Simulation summary

## the aqueous cleavage of the B-O bond of [BF3-OSiH3]⁻ (a cluster model of borosilicate glass) by water, 3 further explicit waters, in pure water, direct path with no adduct
ωB97M-V/SMD//B3LYP-D4 results
remark: this method missed its lab check
relative Gibbs energy of the pre-reactive complex (25 °C, separated reactants as zero): 14.0 kJ mol⁻¹
Gibbs energy of the transition state relative to the separated reactants (B-O forms and B-O breaks, 25 °C): 158.0 kJ/mol
ΔG_PC relative to isolated reactants (T = 25 °C): 25.2 kJ mol⁻¹